DFT results

We ran the Bethe-Salpeter equation (on r2SCAN's bands) on B4N2O3 (C2/c, No. 15) and found that its binding energy of the lowest singlet exciton by the Bethe-Salpeter equation is 1.114 eV, its height of the first bright exciton above the lowest singlet is 100 meV, its separation of the lowest singlet from the first that isn't dark is 100 meV, its total oscillator strength of the first bright exciton is 8.90 per nm³, its best-polarised oscillator strength of the first bright exciton is 26.7 per nm³ and its height of the lowest singlet exciton above the lowest triplet is 188.2 meV.
When Sn(C2H6)(HF)2F2·2H2O (P1, No. 1) (gap: G0W0) is calculated with the Bethe-Salpeter equation (on r2SCAN's bands), the binding energy of the lowest singlet exciton by the Bethe-Salpeter equation is 1.761 eV, the height of the first bright exciton above the lowest singlet is 0.000 meV, the separation of the lowest singlet from the first that isn't dark is 0.000 meV, the total oscillator strength of the first bright exciton is 2.54 per nm³, the best-polarised oscillator strength of the first bright exciton is 7.6 per nm³ and the height of the lowest singlet exciton above the lowest triplet is 1718.5 meV.
We ran the Bethe-Salpeter equation (on r2SCAN's bands) on Cs6Ge2PdS8 (P-1, No. 2) and found that its binding energy of the lowest singlet exciton by the Bethe-Salpeter equation is 1.438 eV, its separation of the lowest singlet from the first that isn't dark is 806 meV and its height of the lowest singlet exciton above the lowest triplet is 421.9 meV.
We ran the Bethe-Salpeter equation (on r2SCAN's bands) on Rb7Na3Er4(IO3)F21 (R3m) and found that its binding energy of the lowest singlet exciton by the Bethe-Salpeter equation is 2.650 eV, its height of the lowest singlet exciton above the lowest triplet is 932.0 meV, its best-polarised oscillator strength of the first bright exciton is 0.5 per nm³, its total oscillator strength of the first bright exciton is 0.35 per nm³, its separation of the lowest singlet from the first that isn't dark is 0.000 meV and its height of the first bright exciton above the lowest singlet is 239 meV.
We ran the Bethe-Salpeter equation (on r2SCAN's bands) on alpha-molybdic anhydride and found that its binding energy of the lowest singlet exciton by the Bethe-Salpeter equation is 1.033 eV, its height of the lowest singlet exciton above the lowest triplet is 242.0 meV, its best-polarised oscillator strength of the first bright exciton is 0.3 per nm³, its total oscillator strength of the first bright exciton is 0.10 per nm³, its separation of the lowest singlet from the first that isn't dark is 3 meV and its height of the first bright exciton above the lowest singlet is 3 meV.
We ran the Bethe-Salpeter equation (on r2SCAN's bands) on CaI3Rb (Pnma, No. 62) (gap: G0W0) and found that its binding energy of the lowest singlet exciton by the Bethe-Salpeter equation is 0.709 eV, its separation of the lowest singlet from the first that isn't dark is 219 meV and its height of the lowest singlet exciton above the lowest triplet is 65.9 meV.
We ran the Bethe-Salpeter equation (on r2SCAN's bands) on Ca3V2O8 (tricalcium divanadate) (C2/m, No. 12) and found that its binding energy of the lowest singlet exciton by the Bethe-Salpeter equation is 1.945 eV, its height of the lowest singlet exciton above the lowest triplet is 312.5 meV, its best-polarised oscillator strength of the first bright exciton is 1.8 per nm³, its total oscillator strength of the first bright exciton is 0.59 per nm³, its separation of the lowest singlet from the first that isn't dark is 0.000 meV and its height of the first bright exciton above the lowest singlet is 343 meV.
When Cs2N4O3 (R3m, No. 160) is calculated with the Bethe-Salpeter equation (on r2SCAN's bands), the binding energy of the lowest singlet exciton by the Bethe-Salpeter equation is 3.792 eV, the height of the first bright exciton above the lowest singlet is 2434 meV, the separation of the lowest singlet from the first that isn't dark is 2388 meV, the total oscillator strength of the first bright exciton is 0.10 per nm³, the best-polarised oscillator strength of the first bright exciton is 0.2 per nm³ and the height of the lowest singlet exciton above the lowest triplet is 426.2 meV.
When NbO4Sb (C2/c, No. 15) is calculated with the Bethe-Salpeter equation (on r2SCAN's bands), the binding energy of the lowest singlet exciton by the Bethe-Salpeter equation is 0.315 eV, the height of the first bright exciton above the lowest singlet is 0.000 meV, the separation of the lowest singlet from the first that isn't dark is 0.000 meV, the total oscillator strength of the first bright exciton is 1.55 per nm³, the best-polarised oscillator strength of the first bright exciton is 4.7 per nm³ and the height of the lowest singlet exciton above the lowest triplet is 41.6 meV.
We ran the Bethe-Salpeter equation (on r2SCAN's bands) on B2CsO6Ta (Pmn21, No. 31) and found that its binding energy of the lowest singlet exciton by the Bethe-Salpeter equation is 0.947 eV, its height of the first bright exciton above the lowest singlet is 200 meV, its separation of the lowest singlet from the first that isn't dark is 22 meV, its total oscillator strength of the first bright exciton is 0.34 per nm³, its best-polarised oscillator strength of the first bright exciton is 1.0 per nm³ and its height of the lowest singlet exciton above the lowest triplet is 224.3 meV.
We ran the Bethe-Salpeter equation (on r2SCAN's bands) on pyrochlore Sc2Si2O7 (Fd-3m) (gap: G0W0) and found that its binding energy of the lowest singlet exciton by the Bethe-Salpeter equation is 0.988 eV, its height of the first bright exciton above the lowest singlet is 154 meV, its separation of the lowest singlet from the first that isn't dark is 154 meV, its total oscillator strength of the first bright exciton is 0.31 per nm³, its best-polarised oscillator strength of the first bright exciton is 0.3 per nm³ and its height of the lowest singlet exciton above the lowest triplet is 23.7 meV.
When Al3Ca3Ge3KO14 (Cm, No. 8) (gap: G0W0) is calculated with the Bethe-Salpeter equation (on r2SCAN's bands), the binding energy of the lowest singlet exciton by the Bethe-Salpeter equation is 0.718 eV, the height of the first bright exciton above the lowest singlet is 0.000 meV, the separation of the lowest singlet from the first that isn't dark is 0.000 meV, the total oscillator strength of the first bright exciton is 0.18 per nm³, the best-polarised oscillator strength of the first bright exciton is 0.5 per nm³ and the height of the lowest singlet exciton above the lowest triplet is 122.7 meV.